Computed values

crystal & space group & case & method & result \\
\hline
RuCoIrPtSi8 & Pmm2 & - & PET-OMat-S (machine-learned potential) & mean atomic volume 15.0 Å3/atom \\
Sn2ZnO3 & Cmm2 & at 9 GPa & r²SCAN+D3(BJ) & unit-cell edge length a 5.230 angstrom; unit-cell parameter b 15.71 angstrom; c-axis length 4.136 angstrom; mass density 6.858 g/cc; mean nearest-neighbor separation 2.046 angstrom; minimum first-shell distance around Sn 2.149 angstrom \\
rhombohedral Ho4Mn3B6 & R-3m & - & GGA-PBE & enthalpy of formation -0.38 eV per atom \\
ScB3O6 & C2 & - & vdW-DF2 & mean atomic volume 12.0 Å3/atom \\